Simulation summary

* BaPdF4 [I4/mcm], element: F: an NMR calculation (GIPAW in r2SCAN-L) span of ¹⁹F's shielding 541 ppm